Simulation summary

Crystal; System; Method; Remark; Result
P63mc ZnO containing 1.2×10²¹ cm⁻³ of Al_Zn substitutional defects (2.78% of Zn sites); periodic charge-neutral doping, pristine r2SCAN lattice constants, SOC not included; r²SCAN; the same calculation in HSE06 missed its lab check; "computed change in the band gap (undoped host with as many electrons in jellium) -0.025 eV; rise of the absorption edge (undoped host with as many electrons in jellium) 1.335 eV; optical effective mass (undoped host with as many electrons in jellium) 0.469 m_e; unscreened plasma energy (undoped host with as many electrons in jellium) 1.86 eV"
Re-doped 2H-MoSe₂ (P63/mmc, 12.5% of Mo sites substituted, 2.0×10²¹ cm⁻³); layered crystal in bulk form, neutral dopant superlattice, r2SCAN+rVV10 cell parameters of the undoped host, SOC excluded; LAK on r2SCAN+rVV10 geometries; the same calculation in HSE06 missed its lab check; computed change in the band gap (undoped host with as many electrons in jellium) -0.002 eV
heavily indium-doped Si₃Ge (P-4m2) with 4.17% silicon-site substitution (1.5×10²¹ cm⁻³); ordered alloy, periodic array of neutral dopants, site beside 2 Si and 2 Ge, at the undoped r2SCAN lattice, site symmetry mm2, no spin-orbit coupling; LAK on r2SCAN geometries; "the same calculation in HSE06 missed its lab check; another form is close in energy, and other methods may prefer it"; "computed change in the band gap (undoped host with as many holes in jellium) 0.030 eV; optical effective mass (undoped host with as many holes in jellium) 0.391 m_e; unscreened plasma energy (undoped host with as many holes in jellium) 2.31 eV"
F-43m GaAs containing 3.4×10²⁰ cm⁻³ of Si_Ga defects (1.56% of Ga sites); periodic charge-neutral doping, pristine r2SCAN lattice constants, SOC not included; r²SCAN; the same calculation in HSE06 missed its lab check; computed change in the band gap (undoped host with as many electrons in jellium) -0.002 eV
Si₃Ge:Al (P-4m2, [Al] = 7.5×10²⁰ cm⁻³, 6.25% of Ge sites); chemically ordered alloy, periodic neutral impurities, r2SCAN lattice of the undoped host, spin-orbit coupling neglected; HSE06 on r2SCAN geometries; this method missed its lab check; "computed change in the band gap (undoped host with as many holes in jellium) -0.022 eV; optical effective mass (undoped host with as many holes in jellium) 0.343 m_e; unscreened plasma energy (undoped host with as many holes in jellium) 1.74 eV"
SiGe (space group F-43m) doped with In to 1.5×10²¹ cm⁻³ (6.25% substitution of Ge); chemically ordered alloy, periodic neutral impurities, r2SCAN lattice of the undoped host, spin-orbit coupling neglected; TASK on r2SCAN geometries; the same calculation in HSE06 missed its lab check; "computed change in the band gap (undoped host with as many holes in jellium) 0.035 eV; optical effective mass (undoped host with as many holes in jellium) 0.322 m_e; unscreened plasma energy (undoped host with as many holes in jellium) 2.50 eV"
Si3Ge (P-4m2) with Sb on 3.12% of the Ge sites (3.8×10²⁰ cm⁻³); ordered alloy, periodic array of neutral dopants, at the undoped r2SCAN lattice, no spin-orbit coupling; r²SCAN; the same calculation in HSE06 missed its lab check; computed change in the band gap (undoped host with as many electrons in jellium) 0.000 eV
phosphorus-doped Si₃Ge (space group P-4m2) at a dopant concentration of 1.5×10²¹ cm⁻³ (12.5% of the germanium sites); chemically ordered alloy, periodic neutral impurities, r2SCAN lattice of the undoped host, spin-orbit coupling neglected; HSE06 on r2SCAN geometries; this method missed its lab check; computed change in the band gap (undoped host with as many electrons in jellium) -0.058 eV
Si₃Ge:Bi (P-4m2, [Bi] = 2.5×10²⁰ cm⁻³, 2.08% of Ge sites); chemically ordered alloy, periodic neutral impurities, r2SCAN lattice of the undoped host, spin-orbit coupling neglected; r²SCAN; the same calculation in HSE06 missed its lab check; computed change in the band gap (undoped host with as many electrons in jellium) 0.000 eV
GaN (space group P63mc) with 1.39% Zn occupancy of the Ga sites (6.1×10²⁰ Zn atoms per cm³); periodic charge-neutral doping, pristine r2SCAN lattice constants, SOC not included; r²SCAN; the same calculation in HSE06 missed its lab check; "computed change in the band gap (undoped host with as many holes in jellium) 0.015 eV; rise of the absorption edge (undoped host with as many holes in jellium) 0.186 eV; optical effective mass (undoped host with as many holes in jellium) 1.48 m_e; unscreened plasma energy (undoped host with as many holes in jellium) 0.754 eV"
P-doped 4H-SiC (P6₃mc, 1.56% of Si sites substituted, 7.6×10²⁰ cm⁻³); r2SCAN cell dimensions of the dopant-free crystal, periodic neutral dopants, k site 4-fold coordinated by C, local point group 3m, spin-orbit effects excluded; HSE06 on r2SCAN geometries; "this method missed its lab check; another form is close in energy, and other methods may prefer it"; "computed change in the band gap (undoped host with as many electrons in jellium) -0.026 eV; optical effective mass (undoped host with as many electrons in jellium) 0.408 m_e; unscreened plasma energy (undoped host with as many electrons in jellium) 1.60 eV"
Si₃Ge:As (P-4m2, [As] = 2.5×10²⁰ cm⁻³, 2.08% of Ge sites); chemically ordered alloy, periodic neutral impurities, r2SCAN lattice of the undoped host, spin-orbit coupling neglected; r²SCAN; the same calculation in HSE06 missed its lab check; computed change in the band gap (undoped host with as many electrons in jellium) 0.000 eV